Simulation summary

Formula, Space group, Case, Functional, Result
Fe3As2, P-3m1, -, PBEsol+SOC, density of states N(E) averaged over approximately E_F ± 0.2 eV 1.088 states/eV per atom; highest spin moment of any atom 0.934 Bohr magnetons; maximum absolute m_orb over all atomic sites 0.031 Bohr magnetons
Ba2CaNbS6, C2/m, -, DFT-r2SCAN, density of states N(E) averaged over approximately E_F ± 0.2 eV 0.803 states/eV per atom
FeSi-type PdAl, -, +1.5% [110]/[001] shear strain, HSE12s, density of states N(E) averaged over approximately E_F ± 0.2 eV 0.212 states/eV per atom; E(ε) − E(0) 0.817 meV per atom; shearing stress 1.123 GPa
Ba2CuO3, Immm, +0.5% uniaxial strain along [001], DFT (LDA), density of states N(E) averaged over approximately E_F ± 0.2 eV 0.120 states/eV per atom